Simulation summary

Ba2SH2 in P-3m1, #164, As_S, 1 of 6 replaced
functional: MACE-MPA-0 (machine-learned potential)
substitutional energy: 2.48 eV

ordered In0.8Ga0.2Te(010) in Immm, #71, film thickness 12.3 Å
functional: HSE12s
remark: doubtful
density of electronic states g(E) within roughly 0.2 eV on either side of the Fermi level: 0.275 states/eV per atom

intermetallic TiV2Ir(110) in Ama2, #40, film thickness 9.8 Å
functional: HSE06
theoretical VBM–CBM gap: 0.00 eV

ordered In0.5Al1.5BP3 in P3m1, #156, Si_Al (site 1 of 3), 1 of 9 replaced
functional: r2SCAN
lattice parameter along the a axis: 3.678 angstrom
lattice parameter c: 18.53 angstrom
avg. dopant–NN distance (4 neighbors): 2.247 angstrom
ΔV_atom/V_atom: -0.915 %

Sr2CuO2Br(11-20) in R-3m, #166, film thickness 4.0 Å
functional: PBEsol+U+D3
electron affinity χ: 0.96 eV

WTiO4 (tungsten titanium oxide) in P21212, #18, (100) slab, film thickness 9.3 Å
functional: HSEsol
theoretical lowest direct bandgap: 0.980 eV

U2SbN2 in I4/mmm, #139
functional: HSEsol
largest atomic spin magnetic moment: 1.308 Bohr magnetons

RaBr4 in P-1
functional: HSE06
remark: doubtful: it includes the strain energy of another functional's geometry
E_f: -1.46 eV per atom

Ti3AlC in Pm-3m, Br substituting for C, 25% Br
functional: OFR2
density of electronic states g(E) within roughly 0.4 eV on either side of the Fermi level: 0.807 states/eV per atom

CoCr2Se4 in C2/m
functional: r2SCAN+rVV10
magnetic moment per atom: 1.02 Bohr magnetons per atom

ordered TiSnS0.5Se3.5 in Cm, #8, freestanding sheet, 1-layer
functional: rVV10
cleavage energy E_cl: 0.38 J/m²

Zn3GeSb4 in I-42m, neutral Sb-on-Zn antisite (site 1 of 2), 32-atom cell, from the pure elements
functional: PBEsol
defect formation enthalpy ΔH_f: -0.19 eV

intermetallic MoCo2, slab cut parallel to the (001) plane, ~8 Å slab cut parallel to {0001} of the hexagonal parent structure, with Al occupying the outermost Co sites
functional: PBEsol
E_vac − E_F: 4.60 eV

LaBiO3 (lanthanum bismuth oxide) in P21/c, #14
functional: r2SCAN
compression modulus: 54 GPa

La3Pd3Ge (lanthanum palladium germanide) in Imm2, #44, (010) slab, film thickness 4.3 Å
functional: HSE06
E_vac − E_F: 2.99 eV

ordered Bi2Te0.5S2.5 in Pmn21, #31
functional: HSE06+D3
theoretical VBM–CBM gap: 1.72 eV